{"formula": "wurtzite-type Al₀.₇₅Sc₀.₂₅N doped with calcium on 4.17% of the cation sites and oxygen on 4.17% of the anion sites", "case": "stress-free, Al₃₄Sc₁₂Ca₂N₄₆O₂ SQS supercell, one configuration", "xc": "r2SCAN+rVV10", "average Born dynamical charge of N transverse to the c axis [e]": -2.71, "average Born effective charge of N along the c axis [e]": -2.85, "average Born dynamical charge of O transverse to the c axis [e]": -2.26, "average Born effective charge of O along the c axis [e]": -2.43}
{"formula": "amorphous SiO2 with 4.1 OH per nm²", "case": "(1-ethyl-1,4-cyclohexadiene)(ethylbenzene)ruthenium adsorbed on a full inhibitor layer of (dimethylamino)trimethylsilane (bound by SiMe3(NMe2) + H* → SiC3H9* + C2H7N; 2.8 per nm²), 1.45 nm² cell, gas at 10 Pa", "xc": "transition-state theory on ωB97M-V//r2SCAN+rVV10", "remark": "not checked against measurements; crowded by its periodic images; one patch of a glass that a learned potential made; the slab has a lower form; with estimated vibrations", "log10 of the equilibrium fractional coverage by the intact molecule at 250 °C, ignoring reactions": -8.9}
{"formula": "Cl_O in a-In₂O₃", "case": "on a fourfold-coordinated O site with In neighbors at 2.10, 2.18, 2.21 and 2.22 Å in the defect-free host", "xc": "r2SCAN", "remark": "a learned potential made the glass; not checked against measurements; one site in one model", "reaction energy for filling the oxygen vacancy with ½Cl₂ (charge state +2 → +1, Fermi level at the CBM, negative if favorable) [eV]": -0.77}
{"formula": "near-interface H interstitial in Si₄O₅N₂/Si(001)", "case": "4.3 Å from interface 1 in a-Si₄O₅N₂, bonded to 1 N for q = +1 and to 1 Si for q = -1", "xc": "HISS", "remark": "one site in one model; the same calculation in HSE06 missed its lab check", "effective correlation energy U for defect charge q = 0 [eV]": -2.07}
{"formula": "CF₂ on clean Cu(111)", "case": "molecularly adsorbed at 1.14 per nm²", "xc": "RPA@PBEsol//r2SCAN+rVV10", "remark": "not checked against measurements", "adsorption energy (negative if bound) [eV]": -0.92}
{"formula": "gas-phase dissociative ionization e⁻ + Rh(MeCp)(cod) → Rh(cod) + MeCp⁺ + 2 e⁻", "case": "cod: 1,5-cyclooctadiene", "xc": "B2GP-PLYP-D3(BJ)//ωB97X-D3(BJ)", "remark": "not checked against measurements; a ground state's spin is unsure", "0 K thermochemical threshold energy [eV]": 12.19}
{"formula": "cubic TeZn", "sg": "F4̄3m, cubic", "case": "glide on (110) with slip vector 1/2[11̄0]", "xc": "r2SCAN", "remark": "not checked against measurements", "γus (normal relaxation only) [mJ/m²]": 865, "fractional slip displacement at the energy maximum, relaxed only along the plane normal": 0.5, "ideal shear strength (atoms relaxed only normal to the slip plane) [GPa]": 7.15}
{"formula": "AlHF(ads) → AlF(ads) + H(ads) on the Ir(111) surface", "xc": "optB88-vdW//rev-vdW-DF2", "remark": "this method puts whole depositions too far uphill; a bond is so stretched that an adsorbate may be little more than its pieces", "ΔrE for separately adsorbed species [eV]": 0.07}
{"formula": "gaseous CH2", "case": "name: methylene", "xc": "r2SCAN-D4//ωB97X-D3(BJ)", "remark": "the singlet is spin-contaminated, so the true gap may differ much", "S–T gap E_singlet − E_triplet (without ZPVE) [eV]": 0.37}
{"formula": "a-InGaZnO (In:Ga:Zn = 3:2:1)", "case": "In atom (neighbours O at 2.02, 2.10, 2.10 and 2.16 Å; nearest metal In at 3.34 Å; 4.11 Å from the defect) at an O vacancy (charge +1; the missing O was bonded to 3 In and 1 Ga; nearest metals In at 1.6 Å, Ga at 2.0 Å, In at 2.5 Å, In at 2.7 Å and Zn at 3.3 Å)", "xc": "LAK on r2SCAN geometries", "remark": "not checked against measurements; a learned potential made the glass; it may ionize in a larger cell; the isotropic part lacks core polarization; this form is never the stable one in HSE06", "isotropic hyperfine interaction with the indium-115 nucleus [MHz]": 440, "smallest-magnitude principal value of the ¹¹⁵In hyperfine tensor [MHz]": 437, "principal hyperfine parameter Aii of ¹¹⁵In (second largest in magnitude) [MHz]": 438, "¹¹⁵In HFCC (largest-magnitude principal component) [MHz]": 445}
{"formula": "aqueous Si(OSiH₃)(OH)F-OSiH₃ + OH⁻ reaction (Si–O cleavage, SiO₂ cluster model)", "case": "extra explicit waters: 3, etchant: 1 M, mechanism: associative", "xc": "r2SCAN-D4/SMD//B3LYP-D4", "remark": "this method missed its lab check", "G(reactant complex) − G(separated reactants) at 25 °C [kJ/mol]": -29.7, "relative Gibbs energy of TS1 (Si-O formation, 25 °C, separated reactants taken as zero) [kJ/mol]": 23.7, "free energy ΔG of the reaction intermediate referenced to infinitely separated reactants (adduct, 25 °C) [kJ/mol]": -26.3, "relative free energy of TS2 at 25 °C (Si-O cleavage, separated reactants taken as zero) [kJ/mol]": 5.1, "free energy of the product complex with respect to the isolated reactants at 25 °C [kJ/mol]": -28.1}
{"formula": "freestanding HfO₂ membrane with (010) faces and 8 cation layers, derived from the antipolar orthorhombic Pbca polymorph", "case": "clean slab, indexed to a 10.0 × 5.2 × 5.0 Å bulk cell", "xc": "r2SCAN+rVV10", "remark": "the same calculation in HSE06 missed its lab check; the k-mesh can miss a band edge", "IE from the bulk valence band edge (two-face mean) [eV]": 9.30}
{"formula": "W(110) (clean) vs. a-SiO₂ (4.1 OH nm⁻²)", "case": "initial uptake of dichlorobis(cyclopentadienyl)hafnium with no inhibitor, precursor partial pressure 10 Pa", "xc": "transition-state theory on optB88-vdW//r2SCAN+rVV10 (no better than guessing on published processes)", "remark": "r2SCAN+rVV10 missed its lab check on sticking probabilities; first steps on ideal surfaces, not a film's selectivity; one patch of a glass that a learned potential made; the limits are for a further step that takes 1 s or no time; the reference surface relaxed to a lower form; the slab has a lower form; this approach missed its lab check on selectivity; uptake on SiO2 may be too low; uptake on W(110) may be too high", "lower limit of log10 of the uptake-rate ratio W(110)/SiO₂ at 150 °C": 0.0, "maximum log10 ratio of uptake rates, W(110) over SiO₂, at 150 °C (upper bound)": 1.1}
{"formula": "amorphous In-Ga-Zn oxide (In:Ga:Zn = 10:1:1)", "case": "O atom (bonded to 4 In; 3.03 Å from the defect) at interstitial H (charge -1; as a hydroxyl; nearest metals Zn at 2.3 Å, Ga at 2.4 Å, In at 2.6 Å, In at 2.6 Å and In at 2.9 Å)", "xc": "HSE06 on r2SCAN geometries", "remark": "such values missed their lab check; a learned potential made the glass; it may ionize in a larger cell; metals trap two of the electrons, and in HSE06 such forms are almost never as stable as charge +1; includes a lasting rearrangement of the glass", "¹⁷O C_Q [MHz]": 2.21}
{"formula": "(0001) face of bare ruthenium", "case": "ordered monolayer of the phosphonic acid C12H24F3O3P (R-PO(OH)2 → RPO3H* + ½ H2, R = 12,12,12-trifluorododecyl), coverage 4.54 molecules nm⁻², 2 per surface cell", "xc": "r2SCAN+rVV10 on rev-vdW-DF2 geometries", "remark": "not checked against measurements", "reaction energy per molecule relative to the uncoated surface and gas-phase molecules (negative = favorable) [eV]": -3.39, "work function of the unfunctionalized surface [eV]": 5.16}
{"formula": "planar-constrained hexagonal h-GaN with 16.7% of the cations replaced by Gd", "case": "Ga₄₀Gd₈N₄₈ SQS supercell, one configuration, coherent with wurtzite (0001) at +1% biaxial strain", "xc": "r2SCAN+rVV10", "cell volume normalised by the number of cation sites [Å^3]": 24.28, "c/a": 1.528, "(σxx + σyy)/2 with z along the plane normal, tensile positive [GPa]": -10.6}
{"formula": "Sn on S's site in free-standing monolayer 1T-SnS2", "xc": "HSE06", "remark": "such values missed their lab check", "(0/-) defect level above the top of the valence band [eV]": 2.55, "(0/-) defect level below the bottom of the conduction band [eV]": -0.03, "ε(0/-1) vs. vacuum [eV]": -4.89, "(-/2-) defect level above the top of the valence band [eV]": 2.90, "(-/2-) defect level below the bottom of the conduction band [eV]": -0.37, "ε(-1/-2) vs. vacuum [eV]": -4.54}
{"formula": "P21/c ZrO₂ with 6.25% of the cations replaced by Ce", "case": "stress-free, Zr₃₀Ce₂O₆₄ SQS supercell, one configuration", "xc": "r2SCAN+rVV10", "smallest pseudocubic lattice constant [Å]": 5.156, "median of the three pseudocubic lattice parameters [Å]": 5.253, "length of the longest pseudocubic cell edge [Å]": 5.312}
{"formula": "amorphous InGaZnO4", "case": "O atom (bonded to 1 In and 3 Zn; 3.89 Å from the defect) at interstitial H (charge -1; as a hydroxyl; nearest metals Zn at 2.5 Å, Zn at 2.5 Å, Ga at 2.7 Å, In at 2.9 Å and Ga at 3.0 Å)", "xc": "r2SCAN", "remark": "not checked against measurements; a learned potential made the glass; it may ionize in a larger cell; metals trap two of the electrons, and in HSE06 such forms are almost never as stable as charge +1; without the cell's charged background, about 0.2 eV higher per unit of positive charge; with the core hole its sign may differ", "ΔEB(O 1s, initial state) with respect to the pristine-film O average [eV]": -0.02, "initial-state O 1s core-level binding energy shift relative to the same atom in the defect-free structure [eV]": -0.07}
{"formula": "gaseous TiPh(NMe2)3", "xc": "PBE0-D3(BJ)", "interatomic distance between the central titanium atom and the carbon atom of the ligand [Å]": 2.120, "interatomic distance between the central titanium atom and the nitrogen atom of the ligand [Å]": 1.884, "IAO atomic charge at the Ti center [e]": 1.30, "atoms-in-molecules (AIM) charge of the central Ti atom [e]": 2.07}
{"formula": "diffusion of the Si vacancy along the coincidence interface of tetragonal MoSi2(110) with N-terminated wurtzite AlN(000-1)", "case": "surface cell ratio 4:9, misorientation 0.1°, ε1 = -2.8% and ε2 = -3.1% in AlN", "xc": "RPBE", "remark": "the same calculation in r2SCAN missed its lab check; an idealized interface", "E_seg relative to the same defect in bulk MoSi₂ (negative = bound) [eV]": -1.29}
{"formula": "H₂O adsorbed at the bare TiN(111) surface terminated by Ti atoms", "case": "coverage 1.08 per nm², reacted: split into OH (on Ti) and H (on Ti), 1 O-H bond opened", "xc": "vdW-DF2", "remark": "the same calculation in r2SCAN+rVV10 missed its lab check; other products may be lower", "reactive adsorption energy from the gas (negative if exothermic) [eV]": -4.05}
{"formula": "α-AlF3(01-12) at its sixfold site", "case": "ligand transfer F* + GeCl4 → Cl* + GeFCl3, which hands Cl to a top Al atom (originally bonded to 6 F), 1.92 nm² cell", "xc": "RPBE//r2SCAN+rVV10", "remark": "not checked against measurements", "initial-state adsorption energy E_ads (negative values indicate binding) [eV]": 0.33, "ΔE (separated reactants → separated products) [eV]": 0.51, "energy of the adsorbed product state with respect to the separated reactants [eV]": 0.34, "desorption energy (E_des) of the gas-phase product [eV]": 0.17}
{"formula": "(Mg, Sn)-codoped w-AlN with Mg on 25% and Sn on 25% of cation sites", "case": "stress-free, Al₂₄Mg₁₂Sn₁₂N₄₈ SQS supercell, one configuration", "xc": "HSE06", "remark": "the same calculation in r2SCAN+rVV10 missed its lab check", "thickness coupling coefficient kt² [%]": 8.6}